crystal	space group	case	functional	remark	result
[Hf(OH)₄(H₂O)₂](aq) + C₆H₆O(aq) = [Hf(C₆H₅O)(OH)₃(H₂O)₂](aq) + H₂O	-	ligand, in any protonation state: phenolate	DLPNO-CCSD(T)/CBS//B3LYP-D4 plus ωB97M-V/SMD solvation with no outer waters	not checked against measurements, and ωB97M-V/SMD's mean absolute error on binding constants is 9.3 log units	log10 of the equilibrium constant at 25 °C 1.3
Al	Fm-3m	Ti-F pair (Ti on Al's site and F off-centre on a vacant Al site), 108-site supercell, 4.19 Å apart, on lattice sites 2.82 Å apart, sharing no host neighbours, F beside 3 Al	RPBE on rescaled r²SCAN geometries	the same calculation in r2SCAN missed its lab check on indium's pairs in Cu and Ag; may include binding to the vacancy beside F; the interaction reaches far, so further shells and periodic images may matter	binding energy (positive if they attract) -0.186 eV
gamma-InSe	R3m	interstitial Mn	r²SCAN+rVV10	a lower state may be missing	unpaired electrons (charge +2) 5; unpaired electrons (charge +1) 4; unpaired electrons (charge 0) 5; local moment on the Mn atom (charge +2, in its PAW sphere) 4.43 μB; local moment on the Mn atom (charge +1, in its PAW sphere) 4.25 μB; local moment on the Mn atom (charge 0, in its PAW sphere) 4.35 μB
a single In adatom at a B step (with a triangular microfacet) of Hf(0001)	-	-	transition-state theory on PBEsol	the same calculation in r2SCAN+rVV10 missed its lab check on barriers; the prefactor is assumed, and may be tenfold off	rate per path of descending the step by exchange (25 °C) 1e+07 s⁻¹; rate per path of descending the step by exchange (100 °C) 1.2e+08 s⁻¹; rate per path of descending the step by exchange (250 °C) 2.1e+09 s⁻¹; rate per path of descending the step by exchange (400 °C) 1e+10 s⁻¹
clean (010)-oriented NiSi surface (Pnma convention, b shorter than a and c)	-	Cl atom (bonded to Si of the surface; one of 2 alike) of intact adsorbed InCl3, areal coverage of 0.89 per square nanometer	r²SCAN ΔSCF on r²SCAN+rVV10 geometries	its lab check passed, but had no case like this; the thin slab distorts; the surface is metastable, as it has a lower form; partly dissociated, with a bond stretched by over 18%; at best metastable, as a reacted form is lower	core-level Cl 2p3/2 binding energy (from the Fermi level, calibrated to one measured line) 198.92 eV
amorphous InGaZnO4 with 6.9 OH per nm²	-	band of the Mo-O stretch of O bonded to Ga and Mo (the lower in wavenumber of 2 such; one mode per cell) at the reacting site after the step O-MoO2Cl* + H2O → O-MoO2(OH)* + HCl (earlier: MoO2Cl2 binds at O-H and loses Cl as HCl), 1.2 nm² cell	rev-vdW-DF2	not checked against measurements; one small patch, and a learned potential made the glass; the product may have lower forms	infrared intensity (per cell, field normal to the surface) 0.3 km/mol
monoclinic HfO₂	-	pair made of lanthanum on the hafnium site and zirconium on the hafnium site, M_tot = 1 μ_B at q = 0, M_tot = 0 μ_B at q = -1	r²SCAN + one-dimensional multiphonon theory with HSE06 coupling	the host also self-traps holes; from an extrapolated curve; such values missed their lab check badly, and real capture can be far faster	direct multiphonon capture cross-section at 300 K (hole capture at charge -1) 1.8e-15 cm²
reaction Al(C2H5)2(acac)* → Al(C2H5)2* + acac* on Al/Cu-terminated η2-CuAl(001) (axes b < c < a)	-	acac: acetylacetonate	r²SCAN+rVV10//rev-vdW-DF2	this method puts whole depositions too far uphill	reaction energy (each species adsorbed separately) 0.85 eV